Simulation summary

## (11-20)-oriented NbHf3C2Si2 surface in No. 156, film 4.8 angstroms in thickness
r2SCAN results
work function: 3.34 eV

## Cs6OTe2 in No. 225, As_{Te}, x_As = 25%
DD-r2SCANH results
remark: doubtful: the run may have ended in a false, metastable or unconverged electronic or spin state
theoretical widest band gap in the vicinity of the Fermi level: 1.206 eV
theoretical electronic gap between occupied and empty levels: 0.000 eV

## SnSrRb2Te4 in No. 121
rev-vdW-DF2 results
theoretical bandgap energy: 1.22 eV

## SrBaCdPbTe4 in P-1
OFR2 results
remark: doubtful: it includes the strain energy of another functional's geometry
enthalpy of mixing ΔH_mix from the P2/m end members SrBa2PbTe4 and SrCd2PbTe4: 54.31 meV per atom

## ordered Mg0.25Zn0.75S0.25Se0.75 in No. 8, Au_{Mg}, 1 out of 4
rev-vdW-DF2 results
remark: doubtful: it includes the strain energy of another functional's geometry
energy of substitution: 3.73 eV

## Sn4S6SeTe in R3m
PBEsol results
lattice constant a: 7.580 angstrom
lattice constant c: 17.81 angstrom
density: 4.911 g/cm3
mean distance to the closest neighbouring atom: 2.614 angstrom
Sn–neighbour distance averaged over the 6 closest atoms: 2.637 angstrom

## Ti3S in Cmcm, P substituting for S, 1 in 6
N12 results
energy of substitution: -0.45 eV

## Hf2Ni3CuAl2 in P3m1, Fe substituting for Ni (next to 3 Al, 1 Cu, 4 Hf and 3 Ni), 16.7% Fe
HISS results
D(E) averaged from about 0.4 eV below to about 0.4 eV above E_F: 0.271 states/eV per atom

## 6H-zinc monosulfide, V_{Zn}[0] (site 2 of 3), calculated in a cell of 36 atoms
PBEsol results
theoretical widest band gap in the vicinity of the Fermi level: 1.874 eV
theoretical electronic gap between occupied and empty levels: 0.000 eV
expt.: undoped ZnS (6H, P63mc): band gap = 3.84 eV

## AgFeKF6 in No. 5
LDA results
largest local magnetic moment (spin contribution): 4.149 μB

## WMnGa2O8 in No. 65, O_{i}[0], calculated in a cell of 24 atoms
r2SCAN results
theoretical widest band gap in the vicinity of the Fermi level: 1.366 eV
theoretical electronic gap between occupied and empty levels: 1.366 eV

## (010)-oriented SnZn5Sc6 surface in No. 65, film 21.3 angstroms in thickness
r2SCAN+rVV10 results
work function: 3.86 eV

## (110)-oriented Pd8W surface in No. 139, film 17.4 angstroms in thickness
EAM (force field) results
specific surface energy: 1.36 J m⁻²

## (11-20)-oriented VMnRbCl6 surface in No. 149, film 12.6 angstroms in thickness
r2SCAN results
specific surface energy: 0.11 J m⁻²

## (100)-oriented Li2KSb surface in No. 59, film 14.2 angstroms in thickness
r2SCAN results
specific surface energy: 0.53 J m⁻²

## RuSr2NaO6 in No. 14
PBEsol results
largest local magnetic moment (spin contribution): 0.511 μB

## Lu6TeO12 in R-3
rev-vdW-DF2 results
formation energy: -3.31 eV per atom

## gallium monoselenide (GaSe) in No. 12, 2D sheet, 1 layer thick
PBEsol+D3(BJ) results
electron affinity (EA): 3.40 eV
expt.: GaSe (phase not stated): electron affinity = 3.35 eV

## LaY2AlO6 in R3
PBEsol results
theoretical bandgap energy: 4.30 eV

## Pt5GaBi in P4/mmm, Pb substituting for Bi, 1 in 4
r2SCAN+SOC results
D(E) averaged from about 0.4 eV below to about 0.4 eV above E_F: 0.405 states/eV per atom

## Ga2Pt9Y in No. 123, V_{Pt}[0] (site 2 of 4), vs. pure elements, 24 atoms/cell
r2SCAN+SOC results
remark: doubtful: it includes the strain energy of another functional's geometry
formation energy: 1.00 eV

## Sn4IrLi in No. 69, Au_{Li}, 1 out of 4
PET-OMAD-S (machine-learned potential) results
energy of substitution: 1.12 eV

## ordered Hf0.5Zr1.5CN in No. 12
PBEsol results
D(E) averaged from about 0.4 eV below to about 0.4 eV above E_F: 0.272 states/eV per atom

## Ta4Zr2C5Si in No. 6
r2SCAN results
lattice constant a: 5.624 angstrom
lattice parameter b: 3.209 angstrom
lattice constant c: 8.642 angstrom